{"compound": "amorphous Al2O3 between TaN(001) electrodes with 4.8 more O per nm²", "system": "Ta atom (bonded to 1 O at 2.03 Å and 4 N at 2.15 to 2.27 Å; 2.3 Å from the defect's centre; in the electrode's outer plane) at an N vacancy (in the electrode's outer plane) in a stack", "method": "PBEsol ΔSCF on r2SCAN geometries", "remark": "atoms' shifts narrowly missed their lab check; one small model of the interface; the stack has a lower, rebuilt form", "Ta 4f XPS binding energy difference (solid vs. Fermi level minus gas-phase TaF₅ vs. vacuum level) [eV]": -11.54, "Ta 4f core-electron binding energy (CEBE) minus its mean inside the electrode without the defect [eV]": -0.26, "initial-state contribution to the Ta 4f core-level shift relative to the mean line position inside the electrode without the defect [eV]": -0.24, "Ta 4f final-state shift vs. the mean peak position in the electrode interior in the absence of the defect [eV]": -0.02}
{"compound": "V_O + F near the interface of amorphous Al₂O₃ on beta-Ga₂O₃(-201)", "system": "at a depth of 1.4 Å in amorphous Al₂O₃ from interface 1", "method": "r2SCAN meta-GGA", "remark": "one site in one model; a lower structure may be missing; not checked against measurements", "passivation reaction energy (negative if exothermic) exchanging atoms with F2 molecules (Fermi level at mid-gap of β-Ga2O3) [eV]": -5.22, "passivation reaction energy (negative if exothermic) from HF, releasing 1/2 H2 (Fermi level at mid-gap of β-Ga2O3) [eV]": -2.41}